DFT results

When MoCl5 adsorbed on a full inhibitor layer of (dimethylamino)trimethylsilane (bound by SiMe3(NMe2) + H* → SiC3H9* + C2H7N; 2.5 per nm²) on a-Si2N2O with NH2, OH and NH surface densities of 1.7, 3.4 and 3.4 nm⁻² (surface cell area 1.18 nm², p = 10 Pa) is calculated with transition-state theory on optB88-vdW//r²SCAN+rVV10 (remark: not checked against measurements; one patch of a glass that a learned potential made; the slab has a lower form; with estimated vibrations), the log10 of the equilibrium fractional coverage by the intact molecule, ignoring reactions (400 °C) is -7.9.
We ran transition-state theory on r²SCAN+rVV10 on MoO2Cl2 adsorbed on a full inhibitor layer of acetylacetone (enol) (bound by Hacac + NH2* → C5H7O2* + NH3; 3.4 per nm²) on a-Si3N4 surface bearing 4.3 NH2 groups and 4.3 NH groups per nm² (surface cell area 1.16 nm², p = 10 Pa) (remark: not checked against measurements; one patch of a glass that a learned potential made; the slab has a lower form; with estimated vibrations) and found that its log10 of the equilibrium fractional coverage by the intact molecule, ignoring reactions (400 °C) is -6.6.
We ran transition-state theory on HSE06-D3(BJ)//r²SCAN+rVV10 on HfCl4 adsorbed on a full inhibitor layer of tris(dimethylamino)(methyl)silane (bound by SiMe(NMe2)3 + H* → SiC5H15N2* + C2H7N; 1.4 per nm²) on non-crystalline SiO2 with 4.1 surface OH groups per square nanometer (surface cell area 1.45 nm², p = 10 Pa) (remark: not checked against measurements; one patch of a glass that a learned potential made; the slab has a lower form; with estimated vibrations) and found that its log10 of the equilibrium fractional coverage by the intact molecule, ignoring reactions (250 °C) is -5.1.
When (dimethylamino)trimethylsilane adsorbed on amorphous MoO3 with 4.1 × 10¹⁴ OH/cm² (model of Mo native oxide) (surface cell area 1.46 nm², p = 10 Pa) is calculated with transition-state theory on HSE06-D3(BJ)//r²SCAN+rVV10 (remark: not checked against measurements; a lower, reacted state exists; an electron probably moves on adsorption; one patch of a glass that a learned potential made; the adsorbed molecule is an ion), the log10 of the equilibrium fractional coverage by the intact molecule, ignoring reactions (250 °C) is -7.7.